{"compound": "C₈H₆O₂", "space_group": "P2₁/c, No. 14", "method": "r2SCAN+D3(BJ)", "mean distance from the O site to its 2 nearest neighbours [Å]": 1.365}
{"compound": "Se₂O", "space_group": "C2, No. 5", "method": "r2SCAN+D3(BJ)", "mean distance from the O site to its 2 nearest neighbours [Å]": 1.870}
{"compound": "C₁₆H₁₂O₂", "space_group": "P2₁, No. 4", "method": "HSE06+D3", "mean distance from the O site to its 2 nearest neighbours [Å]": 1.369}
{"compound": "C₅H₁₀N₂O₂", "space_group": "C2/c, No. 15", "method": "HSE06+D3", "mean distance from the O site to its 2 nearest neighbours [Å]": 1.429}